## a-SiO₂ terminated by OH at an areal density of 4.1 nm⁻², gain peak (mostly the O-H stretch of hydrogen-bonded OH bonded to Si; the higher in wavenumber of 2 such) in the infrared difference spectrum (after less before, reacting groups only, field normal to the surface, 20 cm-1 line width) of the step O-H* + Si(nPr)(OMe)3 → O-Si(nPr)(OMe)2* + MeOH, 1.5 nm² cell
r2SCAN+rVV10 results
remark: not checked against measurements; one small patch, and a learned potential made the glass; the product may have lower forms
infrared intensity gained (per cell, as that of one line of the same height): 330 km/mol

## otherwise H-covered Si(110), gain peak (mostly the Si-H stretch of SiH bonded to three Si) in the infrared difference spectrum (after less before, reacting groups only, field normal to the surface, 20 cm-1 line width) of the step SiH2Cl* → SiH* + HCl(g) (at two bonded surface atoms (Si-SiH2Cl and Si-H)), 1.3 nm² cell
r2SCAN+rVV10 results
remark: not checked against measurements; this method's intensities are noisy on Si and Ge, and weak ones by twofold or more; the product may have lower forms
infrared intensity gained (per cell, as that of one line of the same height): 1.5 km/mol

## hydroxylated α-Al2O3(0001), with 15.3 bridging OH per nm², gain peak (mostly the O-H stretch of OH bonded to two Al and Hf) in the infrared difference spectrum (after less before, reacting groups only, field normal to the surface, 20 cm-1 line width) of the step O-H* + Hf(OMe)4 → O-Hf(OMe)3* + MeOH, 1.4 nm² cell
r2SCAN+rVV10 results
remark: not checked against measurements; the product may have lower forms
infrared intensity gained (per cell, as that of one line of the same height): 3.5 km/mol

## hydroxylated (-111) surface of monoclinic HfO₂ with 2.3 terminal OH/nm² and 2.3 bridging OH/nm², gain peak (mostly the symmetric C-H stretch of CH2 bonded to C and S) in the infrared difference spectrum (after less before, reacting groups only, field normal to the surface, 20 cm-1 line width) of the step OH* + EtSH → SEt* + H2O, 1.3 nm² cell
r2SCAN+rVV10 results
remark: not checked against measurements; the product may have lower forms
infrared intensity gained (per cell, as that of one line of the same height): 4.0 km/mol

## NH₂/NH-terminated β-Si₃N₄(0001) (6.0 NH₂ nm⁻², 6.0 NH nm⁻²), gain peak (mostly the antisymmetric N-H stretch of weakly hydrogen-bonded NH2 bonded to Si) in the infrared difference spectrum (after less before, reacting groups only, field normal to the surface, 20 cm-1 line width) of the step N-H* + SiMe3Cl → N-SiMe3* + HCl, 1.5 nm² cell
r2SCAN+rVV10 results
remark: not checked against measurements; the product may have lower forms
infrared intensity gained (per cell, as that of one line of the same height): 13 km/mol

## bare Ge(001)-2×1, gain peak (mostly the symmetric Si-H stretch of SiH2 bonded to Ge and Si) in the infrared difference spectrum (after less before, reacting groups only, field normal to the surface, 20 cm-1 line width) of the step Si2H6(g) → Si2H5* + H* (at neighbouring atoms of two dimers in one row (bare Ge and bare Ge)), 2.6 nm² cell
r2SCAN+rVV10 results
remark: not checked against measurements; this method's intensities are noisy on Si and Ge, and weak ones by twofold or more; the product may have lower forms
infrared intensity gained (per cell, as that of one line of the same height): 16 km/mol

## clean Si0.25Ge0.75(001)-2×1, gain peak (mostly the Ge-H stretch of GeH3 bonded to Si) in the infrared difference spectrum (after less before, reacting groups only, field normal to the surface, 20 cm-1 line width) of the step GeH4(g) → GeH3* + H* (at the two atoms of one dimer (bare Si and bare Si)), 2.5 nm² cell
r2SCAN+rVV10 results
remark: not checked against measurements; this method's intensities are noisy on Si and Ge, and weak ones by twofold or more; the product may have lower forms
infrared intensity gained (per cell, as that of one line of the same height): 31 km/mol

## clean AlAs(110), gain peak (mostly the umbrella of CH3 bonded to C; the higher in wavenumber of 2 such) in the infrared difference spectrum (after less before, reacting groups only, field normal to the surface, 20 cm-1 line width) of the step AsH2C(CH3)3(g) → AsHC(CH3)3* + H* (at two bonded surface atoms (bare Al and bare As)), 1.4 nm² cell
r2SCAN+rVV10 results
remark: not checked against measurements; the product may have lower forms
infrared intensity gained (per cell, as that of one line of the same height): 1.1 km/mol

## clean GaN(0001)-2×2 with Ga adatoms, gain peak (mostly the antisymmetric stretch of H bonded to two Ga) in the infrared difference spectrum (after less before, reacting groups only, field normal to the surface, 20 cm-1 line width) of the step H2O(g) → OH* + H* (at an adatom and the nearest rest atom (bare Ga and bare Ga)), 1.0 nm² cell
r2SCAN+rVV10 results
remark: not checked against measurements; the product may have lower forms
infrared intensity gained (per cell, as that of one line of the same height): 11 km/mol

## clean Si0.75Ge0.25(001)-2×1, gain peak (mostly the Si-H stretch of SiH bonded to Ge and two Si) in the infrared difference spectrum (after less before, reacting groups only, field normal to the surface, 20 cm-1 line width) of the step Si2H6(g) → Si2H5* + H* (at the two atoms of one dimer (bare Si and bare Si)), 2.4 nm² cell
r2SCAN+rVV10 results
remark: not checked against measurements; this method's intensities are noisy on Si and Ge, and weak ones by twofold or more; the product may have lower forms
infrared intensity gained (per cell, as that of one line of the same height): 12 km/mol

## Si0.5Ge0.5(100)-(2×1), with one H on each dimer atom, gain peak (mostly the Ge-H stretch of GeH bonded to Ge and two Si) in the infrared difference spectrum (after less before, reacting groups only, field normal to the surface, 20 cm-1 line width) of the step Si-H* + Hf(NMe2)4 → Si-Hf(NMe2)3* + HNMe2, 1.2 nm² cell
r2SCAN+rVV10 results
remark: not checked against measurements; this method's intensities are noisy on Si and Ge, and weak ones by twofold or more; one random arrangement of the alloy; the product may have lower forms
infrared intensity gained (per cell, as that of one line of the same height): 12 km/mol

## ZnO(0001) (wurtzite, hydroxylated, bridging OH 5.6/nm²), gain peak (mostly the umbrella of CH3 bonded to Si) in the infrared difference spectrum (after less before, reacting groups only, field normal to the surface, 20 cm-1 line width) of the step O-H* + SiMe3(NMe2) → O-SiMe3* + HNMe2, 1.1 nm² cell
r2SCAN+rVV10 results
remark: not checked against measurements; the slab has an unscreened polarization field; the product may have lower forms
infrared intensity gained (per cell, as that of one line of the same height): 17 km/mol

## pristine Co(0001) slab, gain peak (mostly the antisymmetric C-H stretch of CH3 bonded to C) in the infrared difference spectrum (after less before, reacting groups only, field normal to the surface, 20 cm-1 line width) of the step EtSH → SEt* + H* (EtSH dissociates at a bond to H), 0.8 nm² cell
r2SCAN+rVV10 results
remark: not checked against measurements; the product may have lower forms
infrared intensity gained (per cell, as that of one line of the same height): 7.2 km/mol

## pristine Ru(0001) slab, gain peak (mostly the scissor of NH2 bonded to N and Ru) in the infrared difference spectrum (after less before, reacting groups only, field normal to the surface, 20 cm-1 line width) of the step N2H4 → NHNH2* + H* (N2H4 dissociates at a bond to H), 1.0 nm² cell
r2SCAN+rVV10 results
remark: not checked against measurements; the product may have lower forms
infrared intensity gained (per cell, as that of one line of the same height): 18 km/mol